LAK with a full core hole on r²SCAN geometries gives an O atom (neighbours Ga at 1.79 Å (which has 4 O), Zn at 1.90 Å (4 O), In at 2.15 Å (6 O)) in amorphous InGaZnO₄ quenched at 3 K/ps (sample 5, generated by quenching, no defect introduced, smeared by 1 eV, energy axis anchored to the peak position measured for ZnO) (remark: not checked against measurements; a learned potential made the glass) an absolute height of the 1st of 2 peaks in the oxygen K-edge absorption spectrum of 1.16 Mb and an O K-edge absorption cross section at the 2nd of 2 peaks of 0.92 Mb.

LAK with a full core hole on r²SCAN geometries predicts that an O atom (neighbours Ga at 1.88 Å (which has 4 O), Ga at 1.94 Å (4 O), Zn at 2.11 Å (4 O), Zn at 2.12 Å (4 O)) in amorphous Ga-Zn mixed oxide with a molar Ga-to-Zn ratio of 1:1 (sample 4, generated by quenching, no defect introduced, smeared by 1 eV, energy axis anchored to the peak position measured for ZnO) (remark: not checked against measurements; a learned potential made the glass) has an absolute height of the 1st of 3 peaks in the oxygen K-edge absorption spectrum of 1.22 Mb, an O K-edge absorption cross section at the 2nd of 3 peaks of 0.66 Mb and an O K-edge XANES peak cross-section (peak 3 of 3) of 0.56 Mb.